Within HSE12s, Ca2AgIn in Fm-3m is found to have a bulk modulus K of 35 GPa.
Ba3 O1 Si1 in Imma was studied in DFT (LDA), where its E$_{f}$ equals -1.53 eV atom⁻¹.
2H-AuAlO2 in P63/mmc (on the lattice of InAlO2) was studied in vdW-DF2 (remark: doubtful: the gap is so narrow that the bands may be crossed or inverted), where its calculated E$_{gap}$ equals 0.04 eV.
ordered Mg$_{0.25}$Hg$_{0.75}$S in P3m1 was studied in DFT (LDA), where its single-crystal elastic constant C44 equals 13.89 GPa, its polycrystalline Poisson's ratio ν (Hill average) equals 0.385, its polycrystalline longitudinal sound velocity equals 3.635 km/s, its S-wave velocity of the polycrystalline material equals 1.572 km/s and its Debye temperature Θ$_{D}$ from the average sound velocity equals 183.6 K.